[optB86b-vdW on r2SCAN geometries] TiC (titanium carbide) (Fm-3m), vacancy-assisted potassium migration, Ti-site substitutional–vacancy pair, vacancy also on the Ti site (remark: the same calculation in r2SCAN missed its lab check; an upper bound; a lower path may be missing): activation energy of diffusion at a fixed vacancy concentration = 0.72 eV
[optB86b-vdW on r2SCAN geometries] Os-Al compound OsAl (Pm-3m), vacancy-assisted platinum migration, Os-site substitutional–vacancy pair, vacancy also on the Os site (remark: the same calculation in r2SCAN missed its lab check; an upper bound): activation energy of diffusion at a fixed vacancy concentration = 2.81 eV
[RPBE on r2SCAN geometries] Ti2AlC (titanium aluminum carbide) (P63/mmc), vacancy-assisted tungsten migration, initial configuration W on Al site plus V(Al), ground-state pair has W shifted to the Ti site (remark: the same calculation in r2SCAN missed its lab check): activation energy of diffusion at a fixed vacancy concentration = 0.71 eV
[optB86b-vdW on r2SCAN geometries] NbN (P-6m2), Zn migration by the vacancy mechanism, on N's site, paired with a vacancy of N (remark: the same calculation in r2SCAN missed its lab check): activation energy of diffusion at a fixed vacancy concentration = 2.25 eV
[optB86b-vdW on r2SCAN geometries] RhSi (rhodium silicide) (Pnma), vacancy-assisted antimony migration, replacing silicon, paired with a silicon vacancy, b the shortest and c the longest axis (remark: the same calculation in r2SCAN missed its lab check): activation energy of diffusion at a fixed vacancy concentration = 1.11 eV
[r2SCAN] ZrN (Fm-3m), Rh migration by the vacancy mechanism, on N's site, paired with a vacancy of N (remark: this method missed its lab check): activation energy of diffusion at a fixed vacancy concentration = 3.30 eV
[RPBE on r2SCAN geometries] Ir-Al compound IrAl (Pm-3m), vacancy-assisted manganese migration, Al-site substitutional–vacancy pair, vacancy also on the Al site (remark: the same calculation in r2SCAN missed its lab check): activation energy of diffusion at a fixed vacancy concentration = 2.81 eV
[r2SCAN] RuSi (ruthenium silicide) (Pm-3m), vacancy-assisted rhodium migration, Ru-site substitutional–vacancy pair, vacancy also on the Ru site (remark: this method missed its lab check; an upper bound; sensitive to the numerical settings): activation energy of diffusion at a fixed vacancy concentration = 4.04 eV